First-principles data

Crystal, Symmetry, Case, Method, Remark, Result
Al₃GaInAs₅, #160, "(112̄0) surface plane, film thickness 8.2 Å", DFT (LDA), -, valence band maximum below the vacuum level 5.39 eV
FeB-type NiY, -, "(001) surface plane, film thickness 5.4 Å", DFT-PBEsol, -, surface energy 1.36 J m⁻²
AgNa₄Cl₅, #71, -, PBE0@PBE, -, computed direct band gap 5.383 eV
Nb₃Te₄, #176, "neutral Te-on-Nb antisite (Te_Nb), 28 atoms per supercell", PW91, -, N(E) within ~0.4 eV of EF 0.420 states/eV per atom
PbMg2I6, Cm, -, rVV10, -, computed band gap Eg 2.32 eV
HgCd₅S₃Te₂Se, #6, -, revPBE+D3(BJ), -, cell volume per atom 28.5 Å^3/atom
Cu₉Ni, #187, "Ag-on-Cu substitution (Ag_Cu) (site 1 of 5), 11.1% Ag substitution", DFT (LDA), -, N(E) within ~0.4 eV of EF 0.464 states/eV per atom; total magnetization of the cell 0.073 Bohr magnetons; maximum local spin moment 0.079 Bohr magnetons
Ag₂ReCl₆, #148, -, r2SCAN+rVV10, not the ground state, maximum local spin moment 1.854 Bohr magnetons
Sn4Ge5Si5, P1, "neutral Li interstitial, 28-atom cell", DFT (LDA), doubtful, N(E) within ~0.4 eV of EF 0.161 states/eV per atom
Nb₄ZrHf₃N₈, #187, -, PET-MAD-S 1.6 (machine-learned potential), -, "elastic stiffness c44 164.0 GPa; highest zone-center phonon frequency of the computed cell 665.7 cm^-1; energy of mixing ΔE_mix (reference states: ZrNbN₂ and HfNbN₂, both in space group P3m1) -0.815 meV atom⁻¹; Voigt-Reuss-Hill Poisson ratio ν_VRH 0.198; longitudinal wave velocity of the polycrystalline aggregate 6.788 km s⁻¹; transverse acoustic velocity vT in polycrystalline form 4.165 km s⁻¹"
Co₃Ti₃Si₂Ge, #174, -, PW91, -, total magnetic moment per atom 0.00 Bohr magnetons per atom
α-titanium(III) oxide, -, -, AM05, doubtful, N(E) within ~0.4 eV of EF 0.466 states/eV per atom